transition-state theory on ωB97M-V//r2SCAN+rVV10 gives the reaction Si2H6(g) → SiH3* + SiH3* (dissociative adsorption) at the two atoms of one dimer (bare Si and bare Si) on H-passivated Si0.5Ge0.5(001)-2×1, except at the reaction site (surface supercell of 2.46 nm²) (remark: r2SCAN+rVV10 missed its lab check on barriers; one random arrangement of the alloy) a common logarithm of the barrier-crossing frequency per free site, in s⁻¹, from the gas at 1 Torr and 400 °C of 1.9, a common logarithm of the barrier-crossing frequency per free site, in s⁻¹, from the gas at 1 Torr and 600 °C of 1.9, a common logarithm of the barrier-crossing frequency per free site, in s⁻¹, from the gas at 1 Torr and 800 °C of 2.0, a common logarithm of the barrier-crossing frequency per free site, in s⁻¹, from the gas at 1 Torr and 1000 °C of 2.0, a lg(k/s⁻¹), adsorbed state → TS, at 400 °C of 8.5 and a lg(k/s⁻¹), adsorbed state → TS, at 600 °C of 9.3. transition-state theory on ωB97M-V//r2SCAN+rVV10 predicts that the reaction O-HfCl2(OH)* + H2O → O-HfCl(OH)2* + HCl (co-reactant's ligand exchange; following O-H* + HfCl4 → O-HfCl3* + HCl and then O-HfCl3* + H2O → O-HfCl2(OH)* + HCl; the grafted Hf is bonded to one O and one OH of the surface) on α-cristobalite SiO2(101) with 4.9 single silanols per nm² (1.63 nm² cell) (remark: r2SCAN+rVV10 missed its lab check on barriers; the products lie above the transition state) has a common logarithm of the barrier-crossing frequency per free site, in s⁻¹, from the gas at 1 Torr and 100 °C of 1.0, a common logarithm of the barrier-crossing frequency per free site, in s⁻¹, from the gas at 1 Torr and 200 °C of 1.4, a common logarithm of the barrier-crossing frequency per free site, in s⁻¹, from the gas at 1 Torr and 300 °C of 1.6, a common logarithm of the barrier-crossing frequency per free site, in s⁻¹, from the gas at 1 Torr and 400 °C of 1.8, a lg(k/s⁻¹), adsorbed state → TS, at 100 °C of 1.9 and a lg(k/s⁻¹), adsorbed state → TS, at 200 °C of 4.5. transition-state theory on rev-vdW-DF2//r2SCAN+rVV10 predicts that the etch step (*Si)3SiH + HBr(g) → (*Si)3SiBr + H2(g) (HBr replacing H) on Si(111) with one H on each top Si atom (cell area 1.15 nm²) (remark: r2SCAN+rVV10 missed its lab check on barriers) has a log10 of the gas-surface reaction rate per open site in s⁻¹ at 1 Torr and 25 °C, gas phase as the initial state of -14.0, a log10 of the gas-surface reaction rate per open site in s⁻¹ at 1 Torr and 250 °C, gas phase as the initial state of -6.7, a log10 of the gas-surface reaction rate per open site in s⁻¹ at 1 Torr and 600 °C, gas phase as the initial state of -2.7 and a log10 of the rate coefficient in s⁻¹ for crossing the activation barrier from the adsorbed state, 25 °C of -6.6. transition-state theory on RPBE//r2SCAN+rVV10 gives the reaction N-AlMe2* + NH3 → N-AlMe(NH2)* + CH4 (co-reactant's ligand exchange; following N-H* + AlMe3 → N-AlMe2* + CH4; the grafted Al is bonded to one N and two NH2 of the surface) on β-Si3N4 (0001) surface with NH2 and NH densities of 6.0 and 6.0 nm⁻², respectively (surface supercell of 1.50 nm²) (remark: r2SCAN+rVV10 missed its lab check on barriers) a common logarithm of the barrier-crossing frequency per free site, in s⁻¹, from the gas at 1 Torr and 100 °C of -21.2, a common logarithm of the barrier-crossing frequency per free site, in s⁻¹, from the gas at 1 Torr and 200 °C of -16.3, a common logarithm of the barrier-crossing frequency per free site, in s⁻¹, from the gas at 1 Torr and 300 °C of -13.0 and a common logarithm of the barrier-crossing frequency per free site, in s⁻¹, from the gas at 1 Torr and 400 °C of -10.7. transition-state theory on ωB97M-V//r2SCAN+rVV10 with a CCSD(T) cluster correction predicts that the reaction SiH2Cl2(g) + H* → SiHCl2* + H2(g) (exchange with a surface group; the two bonds swap partners) at a surface Ge atom on H/Ge(001)-(2×1) (surface supercell of 2.56 nm²) (remark: not checked against measurements; a lower path may exist) has a common logarithm of the barrier-crossing frequency per free site, in s⁻¹, from the gas at 1 Torr and 300 °C of -17.6, a common logarithm of the barrier-crossing frequency per free site, in s⁻¹, from the gas at 1 Torr and 400 °C of -14.7, a common logarithm of the barrier-crossing frequency per free site, in s⁻¹, from the gas at 1 Torr and 500 °C of -12.5, a lg(k/s⁻¹), adsorbed state → TS, at 300 °C of -9.3, a lg(k/s⁻¹), adsorbed state → TS, at 400 °C of -6.1 and a lg(k/s⁻¹), adsorbed state → TS, at 500 °C of -3.7. transition-state theory on RPBE//r2SCAN+rVV10 predicts that the reaction CH3Cl(g) → CH3* + Cl* (dissociative adsorption; CH3 goes to the C atom and Cl to the Si atom) at an atom of a step's edge and a top atom bonded to it (bare Si and bare C) on otherwise H-covered 4H-SiC(000-1) with bilayer steps (2.62 nm² cell) (remark: r2SCAN+rVV10 missed its lab check on barriers) has a common logarithm of the barrier-crossing frequency per free site, in s⁻¹, from the gas at 1 Torr and 1100 °C of 0.2, a common logarithm of the barrier-crossing frequency per free site, in s⁻¹, from the gas at 1 Torr and 1350 °C of 0.8 and a common logarithm of the barrier-crossing frequency per free site, in s⁻¹, from the gas at 1 Torr and 1600 °C of 1.3.